Computed values

* N3≡Ga• dangling bond near the Si3N4/GaN polar-face interfaces, 0.6 Å into the GaN from interface 1, the Ga face, (0001), of GaN against Si3N4, total charge 0, reaction: Ga• + HF → Ga-F + H: HSE06 (remark: one path at one site in one model; the released atom ends up bonded, not free; an end point may not be fully relaxed; the start is hardly a minimum; the climb out of an intermediate well exceeds this barrier; more than one step, with one saddle converged; not checked against measurements) forward activation energy 0.02 eV
* substitutional zinc (Zn_Al) near the interface in an amorphous Al2O3-on-InGaZn4O7 stack, both layers amorphous, 0.1 Å from interface 2 in a-Al2O3, coordinated by 4 O: TASK (remark: one site in one model; shallow levels aren't counted) stable charge state across the a-InGaZn4O7 band gap -1 e
* the reaction 3 MoF5(g) + 6 SiH3CH3(g) → Mo3Si(s) + 5 SiF3CH3(g) + 9 H2(g) + CH3(g): optB88-vdW//rev-vdW-DF2 (remark: this method missed its lab check, putting depositions too far uphill) ZPE-uncorrected reaction energy (electronic energies only) -17.26 eV, Gibbs free energy of reaction at 200 °C and 1 bar partial pressure of each gas -19.86 eV, Gibbs free energy of reaction at 300 °C and 1 bar partial pressure of each gas -20.34 eV, Gibbs free energy of reaction at 400 °C and 1 bar partial pressure of each gas -20.84 eV
* gas-phase oxidative addition Rh(EtCp) + GeH4 → RhH(EtCp)(GeH3): ωB97M-V on a saddle from the learned potential OrbMol-v2 (remark: not checked against measurements; DFT didn't confirm this saddle) triplet-path energy of transition state 2 of 2 relative to the isolated reactants (electronic, no ZPE) -94.8 kJ mol⁻¹